First-principles data

| crystal | space group | method | result |
|---|---|---|---|
| hexagonal Sc$_6$PtAs$_2$ | P$\bar{6}$2m | DFT-r2SCAN | electrons per atom (filled shells, Sc 3d) 1.9; band centre from the Fermi level (filled shells, Sc 3d) -1.93 eV; electrons per atom (filled shells, Pt 5d) 8.9; band centre from the Fermi level (filled shells, Pt 5d) -4.08 eV; electrons per atom (filled shells, As 4s) 1.6; band centre from the Fermi level (filled shells, As 4s) -11.63 eV |
| La2Cu3AgGe4 | P-4m2 | DFT-r2SCAN | electrons per atom (filled shells, Ag 4d) 9.7; band centre from the Fermi level (filled shells, Ag 4d) -5.39 eV; electrons per atom (filled shells, Ge 4s) 1.5; band centre from the Fermi level (filled shells, Ge 4s) -8.57 eV; electrons per atom (filled shells, Ge 4p) 3.1; band centre from the Fermi level (filled shells, Ge 4p) -2.89 eV |